Calculated properties

clean Cu(111) surface versus an a-SiO2 surface with 4.1 OH groups per nm², initial uptake of (cyclopentadienyl)tris(dimethylamido)hafnium after the inhibitor pivalic acid (100 Pa; a full layer wherever it stays), under 10 Pa of precursor; transition-state theory on rev-vdW-DF2//r²SCAN+rVV10 (no better than guessing on published processes) (remark: this method missed its lab check on sticking probabilities; first steps on ideal surfaces, not a film's selectivity; one patch of a glass that a learned potential made; the slab has a lower form; this approach missed its lab check on selectivity; uptake on Cu(111) is rough; uptake on SiO2 may be too low); orders of magnitude by which uptake on Cu(111) is faster than on SiO2 at 150 °C: 0.2